## KNaB2H8 (R-3m)
r2SCAN+rVV10 results
net spin moment: 0.0 μB per atom

## RbIF2 (C2/m)
r2SCAN+rVV10 results
net spin moment: 0.0 μB per atom

## InLi4NaO4 (P2/c)
r2SCAN+rVV10 results
net spin moment: 0.0 μB per atom

## Bi2CaCl2 (R-3m)
rev-vdW-DF2 results
net spin moment: 0.0 μB per atom

## Sr4As2O (I4/mmm)
DFT-PBEsol results
net spin moment: 0.0 μB per atom

## Zn3CaO4 (I-42m)
DFT-HSE06 results
net spin moment: 0.0 μB per atom

## SnAs2O6 (P-31m)
DFT-HSE06 results
net spin moment: 0.0 μB per atom

## ZrNiAl (P-62m)
r2SCAN+rVV10 results
net spin moment: 0.0 μB per atom

## Rb2O (P-3m1)
rev-vdW-DF2 results
net spin moment: 0.0 μB per atom

## Zr3B2N2 (R-3m)
DFT-r2SCAN results
net spin moment: 0.0 μB per atom

## Ga3PdCa (Cmcm)
DFT-r2SCAN results
net spin moment: 0.0 μB per atom

## Tc2Ti3C4 (R-3m)
DFT-r2SCAN results
net spin moment: 0.0 μB per atom

## NbPtSi (Pnma)
DFT-r2SCAN results
net spin moment: 0.0 μB per atom

## Np2SrBaN6 (I222)
DFT-r2SCAN results
net spin moment: 0.0 μB per atom

## FeSi-type GaPt
DFT-r2SCAN results
net spin moment: 0.0 μB per atom

## Pt2SrB2 (I4/mmm)
DFT-r2SCAN results
net spin moment: 0.0 μB per atom